First-principles data

1. Sr3CaHf4O12 (Pm), Hf vacancy, site 2c at 0.49 0.25 0.97: r2SCAN with HSE06 band edges (remark: further charges may be stable) unpaired-electron count n_unp at a net charge of +4 2, unpaired-electron count n_unp at a net charge of 0 0.00, unpaired-electron count n_unp at a net charge of -4 0.00
2. Ag3PSe4 (Pmn21, no. 31), bromine replacing selenium, crystallographic site 2a located at 0, 0.81, 0.07: r2SCAN with HSE06 band edges unpaired-electron count n_unp at a net charge of +1 0.00, unpaired-electron count n_unp at a net charge of 0 1, unpaired-electron count n_unp at a net charge of -1 0.00
3. fluorite calcium difluoride, lanthanum replacing calcium: r2SCAN with HSE06 band edges (remark: further charges may be stable) unpaired-electron count n_unp at a net charge of +1 0.00, unpaired-electron count n_unp at a net charge of 0 1
4. NaLi3SiO4 (I41/a, no. 88), vacancy on the sodium sublattice: r2SCAN with HSE06 band edges (remark: further charges may be stable) unpaired-electron count n_unp at a net charge of 0 1, unpaired-electron count n_unp at a net charge of -1 0.00